Formula	Space group	Theory	Theoretical band gap [eV]	observed
AsGa2P	P3m1	GW (G₀W₀@PBE)	1.40	GaP0.5As0.5 (alloy, F-43m): band gap = 2.05 eV